Computed values

bare Rh(111), surface Rh atom (bonded to 9 Rh, and to C and Al of the adsorbate; 0.2 Å above the adsorbate-free surface's top heavy atom) beside reacted AlMe2Cl (split into CH3AlCl (on Rh) and CH3 (on Rh)), coverage 1.01 per nm² | r²SCAN+rVV10 (remark: other products may be lower) | lower end of the Rh–Rh bond-length range: 2.63 Å | largest bonded Rh–Rh distance: 2.79 Å | length of the Rh-C bond to the adsorbed species: 2.12 Å | length of the Rh-Al bond to the adsorbed species: 2.50 Å